First-principles data

| Compound | System | Functional | Remark | Result |
|---|---|---|---|---|
| amorphous Si3N4 with 4.3 NH2 and 4.3 NH per nm² | reaction N-H* + Y(MeCp)3 → N-Y(MeCp)2* + MeCpH (Y(MeCp)3 = tris(methylcyclopentadienyl)yttrium), 1.16 nm² cell, gas at 10 Pa | transition-state theory on r2SCAN+rVV10 | this method missed its lab check on sticking probabilities; its edge-sharing tetrahedra may be unusually reactive; one patch of a glass that a learned potential made; the reference surface relaxed to a lower form; the slab has a lower form | log10 of the net rate per site in s⁻¹, ignoring competing reactions (150 °C) 0.1; log10 of the net rate per site in s⁻¹, ignoring competing reactions (250 °C) 0.4; log10 of the net rate per site in s⁻¹, ignoring competing reactions (350 °C) -0.1; log10 of the net rate per site in s⁻¹, ignoring competing reactions (450 °C) -0.4 |
| bare Cu(100) | reaction Ru(tmm)(CO)3 → Ru(tmm)(CO)2* + CO* (Ru(tmm)(CO)3 = tricarbonyl(trimethylenemethane)ruthenium) at a full inhibitor layer of butanethiol (bound by BuSH → C4H9S* + ½ H2; 5.9 per nm²), less one molecule per cell,, 1.01 nm² cell | r2SCAN+rVV10 | the reference layer relaxed to a lower form | reacting Ru-C distance at the transition state 3.13 Å; reacting C-Cu distance at the transition state 6.67 Å |
| bare Mo(110) | reaction MoO2Cl2 → MoO2Cl* + Cl* at a full inhibitor layer of pyridine (bound by pyridine → C5H4N* + ½ H2; 4.6 per nm²), 1.54 nm² cell | r2SCAN+rVV10 | - | Bader charge of the reacting Cl atom at the transition state -0.65 e |
| clean C54-TiSi2(001) | reaction [C2H5O]* + MoO2Cl2 → Cl* + [C2H5O]MoO2Cl at a full inhibitor layer of ethanol (bound by EtOH → C2H5O* + H*; 5.1 per nm²), 1.57 nm² cell, gas at 10 Pa | transition-state theory on r2SCAN+rVV10 | not checked against measurements; from a constrained structure, not a true saddle; other bonds change too; the slab has a lower form; the top may be a constrained point on the way into the layer; with estimated vibrations | log10 of the net rate per site in s⁻¹, ignoring competing reactions (250 °C) 0.2; log10 of the net rate per site in s⁻¹, ignoring competing reactions (400 °C) -0.3; log10 of the net rate per site in s⁻¹, ignoring competing reactions (550 °C) -0.6 |
| hydroxylated monoclinic ZrO2(-111), with 4.5 bridging OH per nm², carrying the product of O-H* + RuCpEt(CO)2 → O-RuEt(CO)2* + CpH | H2 adsorbed, 1.33 nm² cell | transition-state theory on ωB97M-V//r2SCAN+rVV10 | not checked against measurements; the reference surface relaxed to a lower form | Arrhenius activation energy of molecular desorption (250 °C) 0.00 eV; log10 of the rate constant of molecular desorption in s⁻¹ (150 °C) 12.5; log10 of the rate constant of molecular desorption in s⁻¹ (250 °C) 12.5; log10 of the rate constant of molecular desorption in s⁻¹ (350 °C) 12.5; log10 of the rate constant of molecular desorption in s⁻¹ (450 °C) 12.5 |
| bare TiN(100) slab | reaction MoO2(acac)2 → C10H13MoO6* + H* (by C-H scission, on the surface's metal atoms; MoO2(acac)2 = bis(acetylacetonato)dioxomolybdenum) at a full inhibitor layer of butanethiol (bound by BuSH → C4H9S* + ½ H2; 5.6 per nm²), 1.78 nm² cell, gas at 10 Pa | transition-state theory on r2SCAN+rVV10 | not checked against measurements; from a constrained structure, not a true saddle; its electronic state is in doubt; the reference layer relaxed to a lower form; with estimated vibrations | Arrhenius activation energy of the reaction from the adsorbed state (250 °C) 3.93 eV; log10 of the prefactor of the reaction from the adsorbed state in s⁻¹ (250 °C) 9.0; log10 of the rate constant of the reaction from the adsorbed state in s⁻¹ (250 °C) -28.8 |
| amorphous MoO3 with 4.1 OH per nm² (a model of molybdenum's native oxide), carrying the product of O-H* + Ru(EtCp)(NC4H4) → O-Ru(EtCp)* + pyrrole | H2 adsorbed, 1.46 nm² cell | optB88-vdW//r2SCAN+rVV10 | not checked against measurements; one patch of a glass that a learned potential made; the precursor's own reaction is doubtful | molecular adsorption energy (negative if bound) -0.13 eV |
| bare TiC(100) slab | reaction [C4H9S]* + Hf(NMe2)4 → NMe2* + [C4H9S]Hf(NMe2)3 (Hf(NMe2)4 = tetrakis(dimethylamido)hafnium) at a full inhibitor layer of butanethiol (bound by BuSH → C4H9S* + H*; 2.5 per nm²), 1.21 nm² cell, gas at 10 Pa | transition-state theory on optB88-vdW//r2SCAN+rVV10 | not checked against measurements; from a constrained structure, not a true saddle; the separated products may be too high; the true top may be higher; with estimated vibrations | log10 of the net rate per site in s⁻¹, ignoring competing reactions (150 °C) -6.6; log10 of the net rate per site in s⁻¹, ignoring competing reactions (250 °C) -6.4; log10 of the net rate per site in s⁻¹, ignoring competing reactions (350 °C) -6.3 |
| non-crystalline SiO2 with 4.1 surface OH groups per square nanometer | tetrakis(dimethylamido)molybdenum adsorbed on a full inhibitor layer of bis(dimethylamino)dimethylsilane (bound by SiMe2(NMe2)2 + H* → SiC4H12N* + C2H7N; 2.1 per nm²), 1.45 nm² cell | rev-vdW-DF2//r2SCAN+rVV10 | not checked against measurements; one patch of a glass that a learned potential made; the slab has a lower form | molecular adsorption energy (negative if bound) -0.55 eV |
| hydroxylated (0001) face of hexagonal La2O3 at an areal OH density of 10.0 nm⁻² | reaction O-H* + Hf(NMe2)4 → O-Hf(NMe2)3* + HNMe2 (Hf(NMe2)4 = tetrakis(dimethylamido)hafnium) at a full inhibitor layer of butanethiol (bound by BuSH + OH* → C4H9S* + H2O; 5.8 per nm²), less one molecule per cell,, 1.20 nm² cell, gas at 10 Pa | transition-state theory on ωB97M-V//r2SCAN+rVV10 | not checked against measurements; from a constrained structure, not a true saddle; the final products' energy is unknown; the slab has a lower form; the surface has many forms, and lower ones may exist; with estimated vibrations | log10 of the net rate per site in s⁻¹, ignoring competing reactions (150 °C) -56.7; log10 of the net rate per site in s⁻¹, ignoring competing reactions (250 °C) -47.4; log10 of the net rate per site in s⁻¹, ignoring competing reactions (350 °C) -41.1 |
| bare Co(0001) | H2O adsorbed on a full inhibitor layer of butylphosphonic acid (bound by BuPO3H2 → PC4H10O3* + ½ H2; 5.4 per nm²), 1.47 nm² cell, gas at 10 Pa | transition-state theory on rev-vdW-DF2//r2SCAN+rVV10 | r2SCAN+rVV10 missed its lab check on layers' densities and losses | log10 of the equilibrium fractional coverage by the intact molecule, ignoring reactions (250 °C) -13.3 |
| Cu2O(100) with 5.6 bridging OH per nm² (a model of copper's native oxide), carrying the product of O-H* + RuCpEt(CO)2 → O-RuEt(CO)2* + CpH | H2 adsorbed, 1.43 nm² cell | rev-vdW-DF2//r2SCAN+rVV10 | not checked against measurements; the precursor's own reaction is doubtful | molecular adsorption energy (negative if bound) -0.06 eV |